DFT results

CCHCHCC* on Ru(0001)
functional: rev-vdW-DF2
shortest interfacial C–Ru bond, adsorbate C to surface Ru: 1.97 angstrom
max. C-C bond length (adsorbate): 1.43 angstrom
maximum C–H bond distance in the adsorbate: 1.10 angstrom